Computed values

hydrogen interstitial (H_i) in amorphous SnO2, charge -1, with H bonded to Sn at 1.72 Å, and 2.40 Å from the nearest O by DFT (r2SCAN) (remark: a learned potential made the glass; this method's wavenumbers just missed their lab check) → frequency of the highest harmonic H mode 1896 cm⁻¹, Bader charge of the hydrogen atom -0.34 e
amorphous InZnO_x (In/Zn = 2/1), O atom (bonded to 3 In and 1 Zn; 3.99 Å from the defect) at interstitial H (charge -1; as H on metal; nearest metals In at 1.9 Å, In at 1.9 Å, In at 2.5 Å, In at 3.1 Å and In at 3.4 Å) by HSE06 on r²SCAN geometries (remark: such values missed their lab check; a learned potential made the glass; the structure isn't a minimum in HSE06; usually not the lowest form at this charge; includes a lasting rearrangement of the glass; the sign means little, as η is near 1) → ¹⁷O quadrupolar coupling constant C_Q 2.65 MHz
(0001)-oriented wurtzite Ga0.67Sc0.33N between shorted (111)-oriented rhodium electrodes, 8 cation planes thick, ordered alloy with zigzag chains of the rarer cation, fcc Rh strained to fit the film, abrupt single-domain model by r²SCAN+rVV10 (remark: the same calculation in HSE06 missed its lab check) → electron Schottky barrier height with polarization pointing away from the interface 1.89 eV, EC − EF at the interface that the polarisation points towards 2.18 eV, hole Schottky barrier height with polarization pointing away from the interface 1.60 eV, hole barrier height for polarization directed toward the interface 1.32 eV
amorphous phase of In-Ga-Zn-O with 2:1:1 cation stoichiometry, O atom (bonded to 2 In and 1 Ga; 2.59 Å from the defect) at two interstitial H from a split H2 (charge 0; as one H on metal and a hydroxyl; the metals nearest to either H are In at 1.7 Å, Zn at 2.5 Å, Ga at 2.6 Å, In at 2.6 Å and Ga at 3.0 Å) by DFT (r2SCAN) (remark: not checked against measurements; a learned potential made the glass; the structure isn't a minimum in HSE06; with the core hole its sign may differ) → initial-state ΔBE(O 1s) vs. the O mean in the defect-free film -0.13 eV, initial-state O 1s core-level binding energy shift relative to the same atom in the defect-free structure -0.09 eV
aqueous conversion of [Pb(C6H6O7)(H2O)5] (distorted pentagonal pyramidal, singlet, ligand bound by 1 carboxyl O, protonated at alcohol O and carboxyl O) to [Pb(C6H6O7)] (trigonal pyramidal, singlet, ligand bound by 1 alcohol OH and 2 carboxyl O, protonated at carboxyl O and coordinated alcohol O), balanced by liquid water; ligand, in any protonation state: citrate by r²SCAN-D4/SMD//B3LYP-D4 with no outer waters (remark: not checked against measurements) → standard Gibbs free energy change at 25 °C -8.1 kJ/mol
m-zirconium(IV) oxide, Se substituting for O, on the O site with 3 Zr neighbours at a mean 2.09 Å, net spin 0 μB at charge +4 and 1 μB at charge +3, in a metastable form at charge +4 by HISS (remark: it has rearranged away from the named sites; one charge is never the lowest (negative U); such values missed their lab check) → free-to-bound emission linewidth at 0 K (electron capture in charge state +4) 0.50 eV
HfN (Fm-3m), free-standing 0.8 nm diameter [110] nanowire, 14 atoms per repeat, as Hf7N7, 300 K, current along the wire by RPBE on rescaled r²SCAN geometries (remark: not checked against measurements; another spin state competes) → ballistic Landauer conductance 2.40 G₀, area-specific ballistic conductance G_bal/A 0.363 ×10¹⁵ S/m², (G_bal/A)/(G_bal/A)_bulk 0.321, conductivity relative to bulk at the same constant relaxation time 0.0944, G↑/(G↑ + G↓) in the ballistic limit (↑ = majority spin) 48 %
unsupported (001) nanosheet comprising 6 cationic layers of m-Hf0.5Zr0.5O2 (P21/c), Hf and Zr in alternate planes, 2×1 cell, bare, doped with 2 Ga for Hf and 1 O vacancy per 53 Å² cell, dopants in the middle layers by r²SCAN+rVV10 (remark: not checked against measurements; the doped film is only metastable; its sign can depend on which middle layer the dopants took) → change in the vacuum-level step ΔE_vac due to doping (high-E_vac minus low-E_vac surface, labeled before doping) -0.24 eV